{"formula": "monoclinic CuLa3O6", "sg": "P2/m, monoclinic", "xc": "r2SCAN", "high-frequency dielectric constant": 5.31, "lattice contribution to the permittivity ε_latt": 13.1, "refraction index": 2.30, "birefringence": 0.377, "normal-incidence reflectivity from ε∞": 0.156, "electronic contribution to the polarizability [Å³ per formula unit]": 20.9}
{"formula": "trigonal MgO9Sr3Ta2", "sg": "P-3m1, trigonal", "xc": "HSE06", "high-frequency dielectric constant": 3.84, "refraction index": 1.96, "birefringence": 0.021, "normal-incidence reflectivity from ε∞": 0.105, "electronic contribution to the polarizability [Å³ per formula unit]": 22.4}